vdW-DF-cx gives HfSn3O8 (space group Pmm2) a me* of 0.21 mₑ.
RPBE+D3 gives AsSbCl3I3 (space group P3) (remark: doubtful) a me* of 0.76 mₑ.
PBE predicts that Sr2OCl2 (space group Cmmm) (at p = 1.5 GPa) has a me* of 0.61 mₑ.
PBE gives RbSrLaTeO6 (space group F-43m) (at 1.5 GPa) a me* of 0.55 mₑ.
mBJ gives SnZrSi2O8 (space group I-4m2) a me* of 0.53 mₑ.
r2SCAN+D4 predicts that rhombohedral BiAlO3 ((0001)-plane biaxial strain: -1.5%) has a me* of 0.36 mₑ.
PBE predicts that Pb2ZrTiO6 (space group P4mm) (uniaxially strained by +0.75% along [100]) has a me* of 0.85 mₑ.
PBEsol predicts that Ba4Ti2PtO10 (space group Cmce) (uniaxial [010] strain of +3%, laterally clamped) (remark: doubtful) has a me* of 1.47 mₑ.
PBEsol gives rhombohedral BaTiO3 (space group R3m) ((10-10)-plane biaxial strain: +1.6%) a me* of 1.05 mₑ. Measurements on unstrained BaTiO3 (phase not stated) find an electron mass of 10 m_e (smallest effective mass, slightly oxygen-deficient).
PBEsol predicts that BaCaTi2O6 (space group P4/mmm) has a me* of 0.55 mₑ.
PBE gives Cd3ZnSe2Te2 (space group P3m1) (remark: doubtful: the gap is so narrow that the bands may be inverted) a me* of 0.05 mₑ.
PBEsol gives K2CuSb (space group Cmcm) (+2% biaxial strain in (001), no Poisson relaxation) a me* of 0.41 mₑ.